Calculated properties

With DFT-HSE06, we obtain for a Si dangling bond (backed by three Si, a model of the Pb1 centre) near the interface of SiO2 on Si(001) (model 2) (1.1 Å into the Si from interface 2, total charge +1, reaction: Si-H + H in a bond of the channel → bare Si + H2) (remark: one path at one site in one model; an end point may not be fully relaxed; this method missed its lab check) an energy of the initial state relative to the neutral dangling bond alone, H2 in the gas and a hole at the valence edge of Si of -0.33 eV, an energy of the transition state relative to the neutral dangling bond alone, H2 in the gas and a hole at the valence edge of Si of 0.55 eV and an energy of the final state relative to the neutral dangling bond alone, H2 in the gas and a hole at the valence edge of Si of 0.13 eV.
Calculations on a Si3≡Si• dangling bond near the Al2O3/Si(001) interface (0.9 Å into the Si from interface 1, the upper (001) face of Si against Al2O3, total charge +1, reaction: Si-H + H on an anion → bare Si + H2) with DFT-r2SCAN (remark: one path at one site in one model; the same calculation in HSE06 missed its lab check) yield an energy of the initial state relative to the neutral dangling bond alone, H2 in the gas and a hole at the valence edge of Si of -1.31 eV and an energy of the transition state relative to the neutral dangling bond alone, H2 in the gas and a hole at the valence edge of Si of 0.50 eV.
Calculations on a Si dangling bond (backed by three Si) near the interface of HfSiO4 on Si(001) (0.5 Å into the Si from interface 2, the lower (001) face of Si against HfSiO4, total charge +1, reaction: Si-H + H on an anion → bare Si + H2) with HISS (remark: one path at one site in one model; the H2 is bound to the site; the reactants have a lower arrangement; the same calculation in HSE06 missed its lab check) yield an energy of the initial state relative to the neutral dangling bond alone, H2 in the gas and a hole at the valence edge of Si of -1.59 eV.
Calculations on a Si dangling bond (backed by three Si, a centre of the Pb family) near the interface of Si2N2O on Si(001) (0.8 Å into the Si from interface 1, total charge +1, reaction: among the atoms of Si-H + H in a bond of the channel, a step that breaks Si-H and forms Si-Si and H-H) with DFT-HSE06 (remark: one path at one site in one model; the H2 is bound to the site; this method missed its lab check) yield an energy of the initial state relative to the neutral dangling bond alone, H2 in the gas and a hole at the valence edge of Si of -0.45 eV and an energy of the final state relative to the neutral dangling bond alone, H2 in the gas and a hole at the valence edge of Si of 0.12 eV.
With DFT-HSE06, we obtain for a Si3≡Si• dangling bond near the HfO2/Si(001) interface (0.6 Å into the Si from interface 1, the upper (001) face of Si against HfO2, total charge +1, reaction: Si-H + H in a bond of the channel → bare Si + H2) (remark: one path at one site in one model; this method missed its lab check) an energy of the initial state relative to the neutral dangling bond alone, H2 in the gas and a hole at the valence edge of Si of -0.59 eV, an energy of the transition state relative to the neutral dangling bond alone, H2 in the gas and a hole at the valence edge of Si of 1.90 eV and an energy of the final state relative to the neutral dangling bond alone, H2 in the gas and a hole at the valence edge of Si of 0.06 eV.